Calculated properties

AlN, (Sc<sub>Al</sub> + Li<sub>Al</sub>) complex, charge -2, atom: Li with 4 N at 2.00 to 2.06 Å, part of the defect
functional: PBEsol ΔSCF on r2SCAN geometries
remark: such values missed their lab check, which had only other elements
Li 1s core-level shift with respect to Li_Al in the -2 charge state: 0.07 eV